Q: What does DFT-r2SCAN give for Au3Sn intermetallic (Fm-3m)?
A: The density of electronic states g(E) within roughly 0.2 eV on either side of the Fermi level is 0.199 states/eV per atom.

Q: What does DFT-PBEsol give for TiTa2Si6 (C222) (+1.6% uniaxial strain along [100])?
A: The first-shell Ta bond distance (max.) is 2.800 Å and the mean lateral strain ε_lat is -0.202 %.

Task: estimate the revPBE+D3(BJ) result for the strontium lead oxide SrPbO2 (Pma2).
Answer: average volume per atom 18 Å^3/atom

Q: What does DFT-PBE give for the magnesium cadmium zinc oxide MgCdZnO3 (Cm) ((001) in-plane biaxial strain of +3%)?
A: The average volume per atom is 14 Å^3/atom.

Task: estimate the PET-OMat-S (machine-learned potential) result for TiMoCo2 intermetallic (Fm-3m) (remark: without LO-TO splitting).
Answer: highest-frequency Γ mode without LO–TO splitting 232 1/cm

Q: What does DFT (LDA) give for AgAl3 intermetallic (C2/m) ((001) in-plane biaxial strain of -0.8%)?
A: The calculated band-gap energy is 0.0 eV.

Task: estimate the PET-MAD-S 1.6 (machine-learned potential) result for alpha-PbO2-type titanium dioxide ([010] axis strained uniaxially by +2%).
Answer: energy relative to the unstrained structure 2.313 meV/atom and uniaxial stress σ (positive in tension) 3.730 GPa

Q: What does MACE-MPA-0 (machine-learned potential) give for chalcopyrite CuBS2 ((001) in-plane biaxial strain of +1%)?
A: The average volume per atom is 14 Å^3/atom.

Q: What does DFT-PBEsol give for SnSiC2 (P-4m2)?
A: The calculated E_g^dir is 2.015 eV.

Q: What does PBE+D3(BJ) give for NbPI (P-6m2) (+1% biaxial strain in the (0001) plane)?
A: The average volume per atom is 22 Å^3/atom.

Task: estimate the DFT-PBE result for the calcium lead tin oxide Ca2PbSnO6 (P4/mmm) (remark: doubtful).
Answer: density of electronic states g(E) within roughly 0.2 eV on either side of the Fermi level 0.012 states/eV per atom

Q: What does SevenNet-l3i5 (machine-learned potential) give for the barium yttrium silver oxide Ba2YAg3O6 (P4/mmm)?
A: The lowest zone-center optical phonon frequency (negative if imaginary) is -82.29 1/cm.